Compound; Case; Method; Magnitude of the imaginary vibrational frequency [cm⁻¹]; Length of the additional B-Si bond between the two reactants [angstrom]; MBO of the extra B–Si bond between the two reactants; net charge of the first reactant fragment from Hirshfeld population analysis [e]
transition state of the gas-phase ligand exchange B(CH3)3 + Si(CH3)3(N(CH3)2) → B(CH3)2(N(CH3)2) + Si(CH3)4; singlet-state reaction; ωB97X-D3(BJ); 307; 2.56; 0.15; -0.07